GGA-PBEsol gives a 2D sheet of ordered CrI₀.₅Br₂.₅ a net moment of 0.75 μB per atom.
rev-vdW-DF2+U predicts that Sc₂NiFeO₆ in R3 has a net moment of 0.19 μB per atom.
GGA-PBE predicts that a 2D sheet of MnP₂GeS₆ (in the unit cell of MnP₂GeSe₆) has a net moment of 0.50 μB per atom.
DFT-LDA gives Ba₂TiMoS₆ in P3̄m1 a net moment of 0.00 μB per atom.
WC gives Fe₆Ga₂C in P4/mmm (under biaxial strain of -3.6% in the (100) plane) a net moment of 1.10 μB per atom.
WC gives Co₃Fe in Pm3̄m a net moment of 1.84 μB per atom.
PBE+U gives RbKV₂F₈ in Pmmn a net moment of 0.00 μB per atom.
HSE predicts that Ti₃VO₈ in Cm (under biaxial strain of +1% in the (001) plane) has a net moment of 0.08 μB per atom.
r²SCAN gives FeNbO2F2 in Imma a net moment of 0.66 μB per atom.
GGA-PBEsol gives RuFe₂Ni in P4/mmm (+1% strain applied along the [001] axis) a net moment of 1.30 μB per atom.
revPBE gives BiFe2AlO6 in R3 (-2.4% biaxial strain in the (0001) plane) a net moment of 0.00 μB per atom.
rev-vdW-DF2 gives LiP₂VSe₆ in C2 a net moment of 0.20 μB per atom.
PBEsol0 gives CrVO4-type PVO₄ (-2.4% strain applied along the [100] axis) (remark: not the ground state) a net moment of 0.33 μB per atom.
revPBE predicts that CoAu₂Cu in C2/m (+2% biaxial strain in (100), no Poisson relaxation) has a net moment of 0.44 μB per atom.
WC predicts that AgFeO₂ in R3̄m (+3% strain applied along the [11̄00] axis) has a net moment of 0.25 μB per atom.
GGA-PBEsol predicts that hcp Ni in P6₃/mmc (under biaxial strain of +1.5% in the (0001) plane) has a net moment of 0.64 μB per atom. In experiments on unstrained Ni (Fm-3m), the saturation moment per atom is 0.6 μB (bulk value).
GGA-PBE predicts that CoNi₂TeO₆ in R3 (under biaxial strain of +1.5% in the (0001) plane) has a net moment of 0.30 μB per atom.
GGA-PBE predicts that Ta₆Cr₃Mn₃C₂ in Imm2 has a net moment of 0.20 μB per atom.
WC predicts that CrCoCuPb in F4̄3m (remark: doubtful) has a net moment of 0.68 μB per atom.
DFT-LDA predicts that MnPd₃B₂C₂ in P6̄m2 has a net moment of 0.18 μB per atom.
AM05 predicts that CoCu in P3m1 (under biaxial strain of -0.5% in the (0001) plane) has a net moment of 0.80 μB per atom.
RPBE predicts that La2FeAlO6 in P4/mmm (remark: doubtful) has a net moment of 0.24 μB per atom.
GGA-PBEsol gives FeSi in F4̄3m a net moment of 0.51 μB per atom. In the lab, FeSi (phase not stated) shows a saturation moment per atom of 0.1 μB (5 K, disordered alloy, per Fe atom, magnetisation measurements).
GGA-PBE gives Mn2PI in R-3m a net moment of 0.00 μB per atom.
revTPSS gives Fe₃Al in P6₃/mmc (at a pressure of 12 GPa) a net moment of 1.58 μB per atom. Experiment gives Fe3Al (Fm-3m) at ambient pressure a saturation moment per atom of 1.3 μB.
HSE gives Cr₂TiS₄ in C2/m a net moment of 0.86 μB per atom.
HSE gives Ca₃VO₄ in Pm3̄m a net moment of 0.00 μB per atom.
optB86b-vdW gives a sheet of VSnSe4 (+0.75% biaxial strain in its plane) a net moment of 0.14 μB per atom.
GGA-PBEsol gives PbBiFeTiO₆ in Imm2 (under biaxial strain of +1% in the (001) plane) a net moment of 0.50 μB per atom.
PBE+U predicts that Ca₂EuAl₃Si₃ in P6₃/mmc has a net moment of 0.80 μB per atom.
GGA-PBEsol gives Fe₂Co₃Ni₃ in P4̄m2 (under biaxial strain of +2.25% in the (001) plane) a net moment of 1.49 μB per atom.
GGA-PBE predicts that Mn₃SeO₆ in R3 (in the unit cell of Mn₃TeO₆) has a net moment of 0.70 μB per atom.